compound & symmetry & case & theory & a [Å] & unit-cell parameter b [Å] & lattice parameter c [Å] & average nearest-neighbor distance at the 4-coordinate dopant site [Å] & relative change in volume per atom [%] \\
\hline
In3Ga3P2As4 & P1, No. 1 & Si_As defect (site 3 of 4), site fraction 1/8 & DFT-r2SCAN & 4.043 & 7.182 & 10.92 & 2.506 & -0.506 \\